## In2Ga4P3Sb3 (P3m1), neutral Sb-on-In antisite (next to 3 P and 1 Sb), 48-atom cell, from the pure elements
DFT-r2SCAN results
defect formation energy: 2.30 eV

## Sr₂Zn₄AlSn₃ (P4̄m2, no. 115), La-on-Sr substitution (La_{Sr}), 1 out of 8
DFT-HSE06 results
remark: doubtful
density of states within about 0.4 eV of the Fermi level: 0.189 states/eV per atom

## Sc10Ag8TlCd (I4/mmm)
PET-MAD-S 1.6 (machine-learned potential) results
bulk modulus: 79 GPa

## Mg₄AgIn₅ (P4/mmm, no. 123)
MS0 results
density of states within about 0.4 eV of the Fermi level: 0.365 states/eV per atom

## (101)-oriented PdAg₄Zn₅ surface (P4/mmm, no. 123), film thickness 12.1 Å
DFT (LDA) results
remark: doubtful: it includes the strain energy of another functional's geometry
surface energy: 1.83 J/m2

## ordered Hf₀.₅Ti₀.₅Se₁.₅Te₀.₅ (P2₁/m, no. 11)
r²SCAN+D3(BJ) results
lattice constant a: 6.420 Å
lattice constant b: 3.699 Å
lattice constant c: 12.60 Å

## RhBi₂ (P2₁/c, no. 14)
r²SCAN+SOC results
density of states within about 0.4 eV of the Fermi level: 0.337 states/eV per atom

## (101̄1)-oriented Mn₃Ga₄ surface (R3̄m, no. 166), film thickness 7.1 Å
DFT-HSE06 results
remark: doubtful: it includes the strain energy of another functional's geometry
surface energy: 0.65 J/m2

## TaNi₂Te₂ (Pnma, no. 62), sheet, 1L
r²SCAN+D3(BJ) results
cleavage energy: 0.49 J/m2

## UCdO₄ (Cmmm, no. 65), neutral Cd vacancy (V_{Cd}), vs. pure elements, 24 atoms/cell
DFT-PBEsol results
defect formation energy: 5.16 eV

## (101̄0)-oriented ordered Hf₀.₅Ti₀.₅N surface (P3̄m1, no. 164), film thickness 8.9 Å
PET-MAD-S 1.6 (machine-learned potential) results
surface energy: 2.73 J/m2

## V4SnC2Se (P-6m2), (11-20) surface, 7.7 Å film
SOGGA results
remark: doubtful: it includes the strain energy of another functional's geometry
surface energy: 2.29 J/m2